DFT results

[r2SCAN] hexagonal GdNiZn (P-62m): enthalpy of formation = -0.38 eV per atom
[r2SCAN] tetragonal TaO(AsO4) (P4/n): enthalpy of formation = -2.21 eV per atom